First-principles data

crystal; symmetry; system; method; remark; result
zinc-blende SiGe; F4̄3m; -; OFR2; -; hole mass (harmonic mean over directions) 0.161 m_e
Ga₄B₂N₄AsP; Cm; -; r2SCAN+D3(BJ)-ATM; doubtful; hole mass (harmonic mean over directions) 0.316 m_e
RbK₃I₄; Cmmm; -; DFT-PBEsol; -; "hole mass (harmonic mean over directions) 1.000 m_e; shear modulus (Hill average) 5.85 GPa; Young's modulus (Hill average) 15.07 GPa; Poisson's ratio (Hill average) 0.288; longitudinal speed of sound in a polycrystal 2.437 km/s"
Pb2HgSSe2; Cmc21; -; DFT-PBEsol; doubtful: the gap is so narrow that the bands may be inverted; hole mass (harmonic mean over directions) 0.282 m_e
Sr₂AgO₂I; R3̄m; -; SCAN; -; "hole mass (harmonic mean over directions) 0.729 m_e; median energy of the optical transitions 7.217 eV"
Tl₃SeO₃F₃; R3m; -; DFT-PBEsol; doubtful; hole mass (harmonic mean over directions) 1.374 m_e
MgCdSe₂; Amm2; cell parameters taken from MgCdTe₂; DFT (LDA); -; hole mass (harmonic mean over directions) 1.248 m_e
C₄H₁₂Br₆O₄Ta₂; P1̄; -; HSE06+D3(BJ); doubtful; hole mass (harmonic mean over directions) 6.339 m_e
C₁₀F₂₂; P1̄; -; SOGGA; doubtful; hole mass (harmonic mean over directions) 4.638 m_e
ZnHfO₃; Pnma; -; DFT-r2SCAN; -; "hole mass (harmonic mean over directions) 0.970 m_e; median energy of the optical transitions 8.844 eV"
Ag₂AuGaF₆; C2/m; -; HLE17; -; hole mass (harmonic mean over directions) 2.864 m_e
AgAlClBr₃; P1; -; DFT-r2SCAN; doubtful; hole mass (harmonic mean over directions) 2.263 m_e
C₆H₇NO₃; P2₁/m; under an applied pressure of 6 GPa; r2SCAN+D3(BJ); doubtful; hole mass (harmonic mean over directions) 1.755 m_e
Mg₂Cd₂S₃Te; R3m; -; LMBJ; -; hole mass (harmonic mean over directions) 0.566 m_e
NaScSSe; R3m; -; TASK; -; hole mass (harmonic mean over directions) 0.516 m_e
Cs₂CaZn₂Te₄; C2/m; -; DFT-r2SCAN; doubtful; hole mass (harmonic mean over directions) 0.545 m_e
bismuth disulfide; C2/m; under an applied pressure of 2 GPa; DFT-PBEsol; -; hole mass (harmonic mean over directions) 0.301 m_e
LiAlZr₂O₆; Pmm2; -; DFT-PBEsol; doubtful; hole mass (harmonic mean over directions) 1.805 m_e
Mg₄Zn₄S₇Se; P3m1; -; GLLB-SC; -; hole mass (harmonic mean over directions) 0.758 m_e
In₃AlP₃As; Amm2; -; DFT-PBEsol; -; hole mass (harmonic mean over directions) 0.135 m_e
B₅AlN₄P₂; R3; -1% equibiaxial strain in (0001); DFT-r2SCAN; -; "hole mass (harmonic mean over directions) 0.746 m_e; energy relative to the unstrained cell 4.057 meV/atom; mean in-plane stress, positive in tension -7.029 GPa"
CaLaAuSSe₂; Cmcm; under an applied pressure of 2 GPa; DFT-PBEsol; -; hole mass (harmonic mean over directions) 0.802 m_e
Na₄BaAs₂; R3̄m; -; DFT-PBEsol; -; hole mass (harmonic mean over directions) 0.595 m_e
wurtzite-derived Zn₂PN₃; -; [100] axis strained uniaxially by -2.4%; DFT-r2SCAN; -; "hole mass (harmonic mean over directions) 0.846 m_e; energy relative to the unstrained cell 5.495 meV/atom; uniaxial stress, positive in tension -7.019 GPa"